Calculations on a neutral O interstitial in HfTi<sub>2</sub>In intermetallic (P4/mmm, no. 123) (32-atom supercell) with DFT-PBEsol yield a near-Fermi-level density of states (DOS, window half-width ≈ 0.4 eV) of 1.127 states/eV per atom.

With r²SCAN+rVV10+SOC, we obtain for a neutral He interstitial in YRhAl<sub>5</sub> intermetallic (P4/mmm, no. 123) (56-atom supercell) (remark: doubtful) a near-Fermi-level density of states (DOS, window half-width ≈ 0.4 eV) of 0.226 states/eV per atom.

Calculations on a neutral Ti-on-Cu antisite defect in Ti<sub>3</sub>Cu intermetallic (Pm-3n, no. 223) (32-atom supercell) with hybrid DFT (HSE06) yield a near-Fermi-level density of states (DOS, window half-width ≈ 0.4 eV) of 0.857 states/eV per atom.

Calculations on the (110) surface of V4CrMn (P4/mmm) (6.1 Å film) with r²SCAN+rVV10 yield an E<sub>vac</sub> − E<sub>F</sub> of 4.9 eV.

Calculations on a neutral Ba vacancy (6-fold site) in Ba<sub>2</sub>Mg<sub>2</sub>Sb<sub>2</sub>O (P6<sub>3</sub>/mmc, no. 194) (42-atom supercell) with DFT-PBEsol yield an average displacement of first-nearest-neighbor atoms away from the defect site of 0.023 Å and a maximum atomic displacement in the host lattice of 0.054 Å.

Calculations on a Sn substitutional on Si in magnesium ruthenium rhodium silicide MgRuRhSi (F-43m, no. 216) (1/8 substitution) with DFT (r2SCAN) yield a near-Fermi-level density of states (DOS, window half-width ≈ 0.4 eV) of 0.338 states/eV per atom.

With DFT (r2SCAN), we obtain for Sc<sub>5</sub>Ag<sub>4</sub>Sn intermetallic (P4/mmm, no. 123) an atomic volume of 20 Å3/atom.

With B1WC, we obtain for a neutral Cd vacancy in K<sub>4</sub>CdBi<sub>2</sub> intermetallic (R-3m, no. 166) (28-atom supercell) (remark: doubtful) a calculated largest E<sub>g</sub> near the Fermi energy of 0.661 eV.

Calculations on Mn4Pd8MgInBi2 (C2/m) with PBEsol+DMFT yield a largest lasting magnetic moment of any d shell in the paramagnetic regime of 3.984 Bohr magnetons and a largest unscreened (instantaneous) d-shell local moment of 4.057 Bohr magnetons.

Calculations on a neutral Nb vacancy in NbMoO4 (I-4m2) (30-atom cell) with DFT (r2SCAN) yield a near-Fermi-level density of states (DOS, window half-width ≈ 0.4 eV) of 0.380 states/eV per atom.

With DFT (r2SCAN), we obtain for a Ga substitutional on Si in hafnium tungsten silicide HfWSi (Pnma, no. 62) (1/8 substitution) a substitution energy E<sub>sub</sub> of 0.7 eV.

With DFT-PBEsol, we obtain for Ga<sub>3</sub>AlP<sub>3</sub>Sb (R3m, no. 160) a compression modulus of 72 GPa.

Calculations on hexagonal nickel nitride(11-20) (9.1 Å thick film) with r²SCAN+rVV10 yield a near-Fermi-level density of states (DOS, window half-width ≈ 0.2 eV) of 0.665 states/eV per atom.

With DFT-PBEsol, we obtain for the zirconium tantalum platinum germanide ZrTaPtGe<sub>2</sub> (Cm, no. 8) a formation enthalpy of -0.6 eV/atom.

With DFT (r2SCAN), we obtain for a S substitutional on Br in potassium tetrabromoplatinate(II) (K<sub>2</sub>PtBr<sub>4</sub>) (P4/mmm, no. 123) (1/16 substitution) a total spin moment m<sub>s</sub> of the cell of 1 Bohr magnetons.

With rVV10, we obtain for a Bi substitutional on Sn in ZrSnS<sub>2</sub>Se<sub>2</sub> (P-1, no. 2) (1/4 substitution) a near-Fermi-level density of states (DOS, window half-width ≈ 0.4 eV) of 0.391 states/eV per atom.